Q: What does r²SCAN give for Rb2B12H12 (space group Fm-3)?
A: The first-neighbor distance r(B–H) is 1.20 angstrom and the first-neighbor distance r(Rb–H) is 2.98 angstrom.

Task: estimate the r²SCAN result for K2(ClF4)(HF2) (space group P-1).
Answer: first-neighbor distance r(H–F) 1.14 angstrom, first-neighbor distance r(Cl–F) 1.81 angstrom and first-neighbor distance r(K–F) 2.62 angstrom

Task: estimate the r²SCAN result for HoCuGe (space group P6_3/mmc).
Answer: first-neighbor distance r(Cu–Ge) 2.41 angstrom and first-neighbor distance r(Ho–Cu) 3.04 angstrom

Q: What does r²SCAN give for BaSrCeBiO6 (space group P-1)?
A: The first-neighbor distance r(Bi–O) is 2.12 angstrom, the first-neighbor distance r(Ce–O) is 2.13 angstrom, the first-neighbor distance r(Sr–O) is 2.50 angstrom and the first-neighbor distance r(Ba–O) is 2.61 angstrom.